DFT results

Compound & Symmetry & Case & Functional & Remark & Shortest Hg–neighbor distance in the first coordination shell [Å] & Longest Hg–neighbour distance in the first coordination sphere [Å] \\
\hline
Na2HgO2 & I4/mmm & -4.5% biaxial strain in the (001) plane & GGA-PBEsol & doubtful & 1.977 & 1.977 \\